Q: What does rev-vdW-DF2 give for CH3C(O)CC(CH2)O on Ir(211)?
A: The shortest C–Ir bond length between adsorbate and surface is 2.05 Å, the shortest O–Ir bond length between adsorbate and surface is 2.08 Å, the d_max(C-C) within the adsorbate is 1.50 Å and the internal C-O bond length of the adsorbate is 1.28 Å.